Simulation summary

- gas-phase ion-pair formation e⁻ + Ta(NEt)Cl3 → TaCl3⁻ + NEt⁺ (rearranged) + e⁻: PBE0-D3(BJ)//ωB97X-D3(BJ) (remark: not checked against measurements; a ground state's spin is unsure) thermodynamic threshold energy at 0 K 11.54 eV
- reaction CuCl(N₂)(g) + e⁻ → Cu(N₂)(g) + Cl⁻(g): CCSD(T)//ωB97X-D3(BJ) (remark: not checked against measurements; a ligand is only loosely held, with no true bond) thermodynamic threshold energy at 0 K 1.41 eV
- gas-phase dissociative electron attachment e⁻ + Hf(NMe2)2(OiPr) → Hf(NMe2)(OiPr) + NMe2⁻: r2SCAN-D4//ωB97X-D3(BJ) (remark: not checked against measurements) thermodynamic threshold energy at 0 K 3.56 eV
- gas-phase ion-pair formation e⁻ + Ru(iPrCp) → Ru⁺ + iPrCp⁻ + e⁻: PBE0-D3(BJ)//ωB97X-D3(BJ) (remark: not checked against measurements; an atom's spin-orbit lowering may be too small) thermodynamic threshold energy at 0 K 8.73 eV
- the gas-phase dissociative ionization e⁻ + BMe2(O2CH) → BMe(O2CH) + CH3⁺ + 2 e⁻: PBE0-D3(BJ)//ωB97X-D3(BJ) (remark: not checked against measurements) thermodynamic threshold energy at 0 K 13.30 eV
- the gas-phase dissociative ionization e⁻ + SiMe3(NH2) → SiMe3 + NH2⁺ + 2 e⁻: PBE0-D3(BJ)//ωB97X-D3(BJ) (remark: not checked against measurements) thermodynamic threshold energy at 0 K 15.53 eV
- gas-phase ion-pair formation e⁻ + AlH2Ph → AlH2⁺ + Ph⁻ + e⁻: PBE0-D3(BJ)//ωB97X-D3(BJ) (remark: not checked against measurements) thermodynamic threshold energy at 0 K 10.10 eV
- gas-phase dissociative ionization e⁻ + HfMeF3 → HfMeF2⁺ + F + 2 e⁻: ωB97M-V//ωB97X-D3(BJ) (remark: not checked against measurements) thermodynamic threshold energy at 0 K 14.39 eV
- the gas-phase dissociative electron attachment e⁻ + HfCp(OH)2 → Hf(OH)2 + Cp⁻: B2GP-PLYP-D3(BJ)//ωB97X-D3(BJ) (remark: not checked against measurements) thermodynamic threshold energy at 0 K 2.49 eV
- the gas-phase ion-pair formation e⁻ + AlCpMe2 → AlMe2⁺ + Cp⁻ + e⁻: PBE0-D3(BJ)//ωB97X-D3(BJ) (remark: not checked against measurements) thermodynamic threshold energy at 0 K 7.78 eV
- electron-induced heterolytic cleavage BH₂Br → BHBr⁺ + H⁻ in the gas phase: r2SCAN-D4//ωB97X-D3(BJ) (remark: not checked against measurements) thermodynamic threshold energy at 0 K 11.18 eV
- reaction Rh(CO)(NO)(g) + e⁻ → Rh(CO)(g) + NO⁺(g) + 2e⁻: CCSD(T)//ωB97X-D3(BJ) (remark: not checked against measurements; some of this molecule's thresholds have a large triples correction) thermodynamic threshold energy at 0 K 11.72 eV
- gas-phase dissociative electron attachment e⁻ + hfac → CF3CCHC(O)CF3⁻ + O, parent molecule: the neutral radical of the hexafluoroacetylacetonato ligand: r2SCAN-D4//ωB97X-D3(BJ) (remark: not checked against measurements) thermodynamic threshold energy at 0 K 2.53 eV
- the gas-phase dissociative electron attachment e⁻ + H2NCH2CH2NH2 → NH2CH2CH2NH⁻ + H, parent molecule: ethylenediamine: B2GP-PLYP-D3(BJ)//ωB97X-D3(BJ) (remark: not checked against measurements) thermodynamic threshold energy at 0 K 3.35 eV
- gas-phase DEA reaction HNO + e⁻ → NH⁻ + O: r2SCAN-D4//ωB97X-D3(BJ) (remark: not checked against measurements) thermodynamic threshold energy at 0 K 4.62 eV
- the gas-phase ion-pair formation e⁻ + SnH2(tBu) → SnH(tBu)⁺ + H⁻ + e⁻: CCSD(T)//ωB97X-D3(BJ) (remark: not checked against measurements) thermodynamic threshold energy at 0 K 8.84 eV
- reaction NbO₂F(g) + e⁻ → NbOF(g) + O⁻(g): CCSD(T)//ωB97X-D3(BJ) (remark: not checked against measurements; some of this molecule's thresholds have a large triples correction) thermodynamic threshold energy at 0 K 5.52 eV
- gas-phase dissociative ionization e⁻ + SiMeCl3 → SiCl3⁺ + CH3 + 2 e⁻: CCSD(T)//ωB97X-D3(BJ) (remark: not checked against measurements) thermodynamic threshold energy at 0 K 11.85 eV
- the gas-phase dissociative ionization e⁻ + SbO2Br → SbO2⁺ + Br + 2 e⁻: r2SCAN-D4//ωB97X-D3(BJ) (remark: not checked against measurements; a ground state's spin is unsure) thermodynamic threshold energy at 0 K 12.13 eV
- the gas-phase dissociative ionization e⁻ + Cr(acac)3 → Cr(acac)2⁺ + acac + 2 e⁻, acac: acetylacetonato: ωB97M-V//ωB97X-D3(BJ) (remark: not checked against measurements) thermodynamic threshold energy at 0 K 9.84 eV
- gas-phase dissociative electron attachment e⁻ + CH2SiMe3 → SiMe3 + CH2⁻, parent molecule: trimethylsilylmethyl radical: PBE0-D3(BJ)//ωB97X-D3(BJ) (remark: not checked against measurements) thermodynamic threshold energy at 0 K 3.70 eV
- gas-phase DEA reaction C₂F₅Br + e⁻ → CF₃CFBr⁻ + F, parent molecule: bromopentafluoroethane: r2SCAN-D4//ωB97X-D3(BJ) (remark: not checked against measurements) thermodynamic threshold energy at 0 K 2.81 eV
- the gas-phase dissociative electron attachment e⁻ + SiMe3(nPr) → SiMe2(nPr) + CH3⁻: B2GP-PLYP-D3(BJ)//ωB97X-D3(BJ) (remark: not checked against measurements) thermodynamic threshold energy at 0 K 3.92 eV
- SbCl₂ + Br⁺ + 2e⁻ channel in the electron ionization of gas-phase SbCl₂Br: B2GP-PLYP-D3(BJ)//ωB97X-D3(BJ) (remark: not checked against measurements) thermodynamic threshold energy at 0 K 14.46 eV